According to r2SCAN meta-GGA, AgCuB₂Se₄ (I4̄) (temperature: 900, carriers: electrons, doping: 19) has a longitudinal modulus, as AMSET was given it of 134 GPa. At the DFT (PBEsol) level, CaBC₅ (Amm2) shows a shear modulus of 89 GPa and a Young's modulus of 224 GPa. According to r²SCAN+U, with HSE06's ε∞, triclinic copper tungstate has a static dielectric constant of 15.3. According to r²SCAN+rVV10, Cu₁₁CoIn₄S₁₆ (P4̄) has a shear modulus of 23 GPa and a Young's modulus of 63 GPa. According to r²SCAN's bands fitted to HSE06's (with spin-orbit coupling), 6H-GaP (P63mc) (temperature: 300, bands: hse06, carriers: holes, doping: 19) has a band gap of the bands used, in HSE06 with spin-orbit coupling of 2.20 eV. At the r²SCANh level, MnV₄O₁₀ (C2) shows a volume of 10.0 Å³/atom. At the r2SCAN meta-GGA level, LaAsO (I4₁/amd) shows a bulk modulus of 74 GPa. At the r²SCAN+U level, V₃(BO₃)₂ (Pnnm) (temperature: 300) (remark: without scattering by spins) shows a lattice thermal conductivity in its best direction at 300 K by the Boltzmann equation in r2SCAN+U of 18.17 W/(m K), a mean lattice thermal conductivity with one isotope of each element at 300 K by the Boltzmann equation in r2SCAN+U of 17.42 W/(m K), a lattice thermal conductivity along a at 300 K by the Boltzmann equation in r2SCAN+U of 18.17 W/(m K), a lattice thermal conductivity along b at 300 K by the Boltzmann equation in r2SCAN+U of 17.68 W/(m K) and a lattice thermal conductivity along c at 300 K by the Boltzmann equation in r2SCAN+U of 16.01 W/(m K). According to HSE06 hybrid DFT, CdSc2O4 (Fd-3m) has a calculated band gap of 4.49 eV. At the r2SCAN meta-GGA level, Li3Pd (Fm-3m) shows a density of 3.65 g/cm³, an energy above competing phases of 6 meV/atom, a cohesive energy of 2.47 eV/atom and a states at Fermi level of 0.25 per eV per atom. According to r²SCAN+rVV10, Nb₃PoBr₃Cl₄ (P3m1) has a bulk modulus of 25 GPa. At the r2SCAN meta-GGA level, the (112̄8) face of ScV₃B₈ (P6/mmm) shows a surface energy of 2.69 J/m2.